Simulation summary

## Cl5Ga2NO2 (space group #2), (111) surface
r²SCAN+rVV10 results
surface energy γ: 0.10 J m-2

## MoSi2 (space group #62), (102) surface
DFT-r2SCAN results
surface energy γ: 2.13 J m-2